Simulation summary

crystal; space group; case; functional; remark; effective mass of electrons [m₀]; measured
rutile (O2Ti); -; (001)-plane biaxial strain: +1.5%; DFT-LDA; doubtful; 0.78; unstrained O2Ti (anatase, I41/amd): electron mass 1 m_e (approximate)
ordered SnS1.25Se0.75; Cm; uniaxially strained by +3% along [010], zero transverse strain; PBE+D3(BJ); -; 0.36; -
MoSSe7W3; P3m1; (0001)-plane biaxial strain: +2%; r²SCAN+rVV10; -; 0.45; -
Ba3GeS4; Pm-3m; -; DFT (PBEsol); -; 0.21; -
AgLaO6Ti2; P4/mmm; (001) in-plane biaxial strain of +3.6%, no out-of-plane cell relaxation; DFT (PBE); doubtful; 0.72; -
ordered GaP0.5As0.5; P3m1; (0001)-plane biaxial strain: +3%; GLLB-SC; -; 0.13; -
KNbO2S; P4mm; -; DFT (PBE); doubtful; 0.51; -
AlB2In3N6; Cm; at p = 5 GPa; r2SCAN meta-GGA; -; 0.25; -
SnSi4C5; P3m1; -; GLLB-SC; -; 0.38; -
LiOSSb; R3m; -; vdW-DF-C09; -; 0.46; -
AsGa6P5; P-4m2; uniaxial strain ∥ [100]: -1%; revPBE; doubtful; 0.39; -
GaN2Y; Cm; -; DFT (PBE); -; 0.21; -
Mg4Al6O12S; I-43m; -; DFT (PBE); -; 0.39; -
AlBa2O6Ta; P4/mmm; -; rSCAN; doubtful; 0.45; -
GeN4OSeSi3; P1; (100)-plane biaxial strain: +1.5%; revTPSS; -; 0.42; -
ordered W0.5Mo0.5O2; P-6m2; -; DFT (PBE); -; 0.63; -